Simulation summary

Calculations on a single Ta adatom on Cu(111) under 3% of biaxial compression with transition-state theory on PBEsol with r2SCAN+rVV10's prefactor (remark: not checked against measurements; only a scale, as the barrier is under 3 kT) yield a hopping rate per path in the easiest direction at 25 °C of 3.1e+11 s⁻¹, a hopping rate per path in the easiest direction at 100 °C of 4.2e+11 s⁻¹, a hopping rate per path in the easiest direction at 250 °C of 6e+11 s⁻¹ and a hopping rate per path in the easiest direction at 400 °C of 7.2e+11 s⁻¹.
With transition-state theory on PBEsol with r2SCAN+rVV10's prefactor, we obtain for a single adsorbed copper atom on (111)-oriented gold strained 3% in biaxial tension (remark: not checked against measurements) a hopping rate per path in the easiest direction at 25 °C of 2.7e+10 s⁻¹ and a hopping rate per path in the easiest direction at 100 °C of 6.9e+10 s⁻¹.
With transition-state theory on RPBE with r2SCAN+rVV10's prefactor, we obtain for a single Co adatom on two layers of pseudomorphic Pd on Ru(0001) (remark: not checked against measurements; the added element's arrangement is assumed; only a scale, as the barrier is under 3 kT) a hopping rate per path in the easiest direction at 250 °C of 1.4e+11 s⁻¹ and a hopping rate per path in the easiest direction at 400 °C of 2.4e+11 s⁻¹.
With transition-state theory on RPBE with PBEsol's prefactor, we obtain for a single Ti adatom on the W(211) surface (remark: the same calculation in r2SCAN+rVV10 missed its lab check on barriers) a hopping rate per path in the easiest direction at 25 °C of 4700 s⁻¹, a hopping rate per path in the easiest direction at 100 °C of 290000 s⁻¹, a hopping rate per path in the easiest direction at 250 °C of 3.2e+07 s⁻¹ and a hopping rate per path in the easiest direction at 400 °C of 4.3e+08 s⁻¹.
Calculations on a single Al adatom on bare monoclinic ZrO2(-111) with transition-state theory on PBEsol with r2SCAN+rVV10's prefactor (remark: the same calculation in r2SCAN+rVV10 missed its lab check on barriers) yield a hopping rate per path in the easiest direction at 25 °C of 0.0060 s⁻¹, a hopping rate per path in the easiest direction at 100 °C of 7.0 s⁻¹, a hopping rate per path in the easiest direction at 250 °C of 22000 s⁻¹ and a hopping rate per path in the easiest direction at 400 °C of 2e+06 s⁻¹.
Calculations on a single Ag adatom on the Rh(100) surface with transition-state theory on r2SCAN+rVV10 (remark: this method missed its lab check on barriers; the program warned about an electronic state) yield a hopping rate per path in the easiest direction at 25 °C of 18000 s⁻¹, a hopping rate per path in the easiest direction at 100 °C of 760000 s⁻¹, a hopping rate per path in the easiest direction at 250 °C of 5.5e+07 s⁻¹ and a hopping rate per path in the easiest direction at 400 °C of 5.9e+08 s⁻¹.
Calculations on a single adsorbed osmium atom on bare (0001)-oriented theta-TaN terminated by its tantalum plane with transition-state theory on RPBE with rev-vdW-DF2's prefactor (remark: the same calculation in r2SCAN+rVV10 missed its lab check on barriers) yield a hopping rate per path in the easiest direction at 25 °C of 12000 s⁻¹, a hopping rate per path in the easiest direction at 100 °C of 550000 s⁻¹, a hopping rate per path in the easiest direction at 250 °C of 4.2e+07 s⁻¹ and a hopping rate per path in the easiest direction at 400 °C of 4.7e+08 s⁻¹.
Calculations on an isolated V adatom on H-terminated 4H-SiC(0001) (one H per topmost Si) with transition-state theory on HSE06//r2SCAN+rVV10 with r2SCAN+rVV10's prefactor (remark: the same calculation in r2SCAN+rVV10 missed its lab check on barriers; only a scale, as the barrier is under 3 kT) yield a hopping rate per path in the easiest direction at 250 °C of 5.2e+11 s⁻¹ and a hopping rate per path in the easiest direction at 400 °C of 9.1e+11 s⁻¹.
With transition-state theory on r2SCAN+rVV10, we obtain for a single Cr adatom on monolayer 1T-PtSe2 (remark: this method missed its lab check on barriers; may depend on the cell and k-mesh; assumes that the spin changes freely along the path) a hopping rate per path in the easiest direction at 25 °C of 8.8e+08 s⁻¹, a hopping rate per path in the easiest direction at 100 °C of 4.7e+09 s⁻¹, a hopping rate per path in the easiest direction at 250 °C of 3.1e+10 s⁻¹ and a hopping rate per path in the easiest direction at 400 °C of 9e+10 s⁻¹.
With transition-state theory on r2SCAN+rVV10, we obtain for a single Y adatom on the Ir(100) surface (remark: this method missed its lab check on barriers) a hopping rate per path in the easiest direction at 25 °C of 2.9 s⁻¹, a hopping rate per path in the easiest direction at 100 °C of 720 s⁻¹, a hopping rate per path in the easiest direction at 250 °C of 380000 s⁻¹ and a hopping rate per path in the easiest direction at 400 °C of 1.2e+07 s⁻¹.
Calculations on a single Mo adatom on monolayer WSe2 under 1.5% of biaxial tension with transition-state theory on HSE06//r2SCAN+rVV10 with r2SCAN+rVV10's prefactor (remark: the same calculation in r2SCAN+rVV10 missed its lab check on barriers; only a scale, as the barrier is under 3 kT) yield a hopping rate per path in the easiest direction at 25 °C of 4.2e+11 s⁻¹, a hopping rate per path in the easiest direction at 100 °C of 5.5e+11 s⁻¹, a hopping rate per path in the easiest direction at 250 °C of 7.5e+11 s⁻¹ and a hopping rate per path in the easiest direction at 400 °C of 8.9e+11 s⁻¹.
Calculations on Ge adatom on bare WC(0001), W-terminated with transition-state theory on rev-vdW-DF2 with r2SCAN+rVV10's prefactor (remark: the same calculation in r2SCAN+rVV10 missed its lab check on barriers) yield a hopping rate per path in the easiest direction at 25 °C of 1.8e+06 s⁻¹, a hopping rate per path in the easiest direction at 100 °C of 3.1e+07 s⁻¹, a hopping rate per path in the easiest direction at 250 °C of 7.9e+08 s⁻¹ and a hopping rate per path in the easiest direction at 400 °C of 4.7e+09 s⁻¹.
Calculations on a single Pt adatom on the Os(0001) surface with transition-state theory on RPBE with r2SCAN+rVV10's prefactor (remark: the same calculation in r2SCAN+rVV10 missed its lab check on barriers) yield a hopping rate per path in the easiest direction at 25 °C of 1e+07 s⁻¹, a hopping rate per path in the easiest direction at 100 °C of 1.2e+08 s⁻¹, a hopping rate per path in the easiest direction at 250 °C of 2e+09 s⁻¹ and a hopping rate per path in the easiest direction at 400 °C of 9.3e+09 s⁻¹.
With transition-state theory on r2SCAN+rVV10, we obtain for a single Fe adatom on one-layer MoTe₂ (remark: this method missed its lab check on barriers; assumes that the spin changes freely along the path) a hopping rate per path in the easiest direction at 25 °C of 1900 s⁻¹, a hopping rate per path in the easiest direction at 100 °C of 200000 s⁻¹, a hopping rate per path in the easiest direction at 250 °C of 4.1e+07 s⁻¹ and a hopping rate per path in the easiest direction at 400 °C of 7.8e+08 s⁻¹.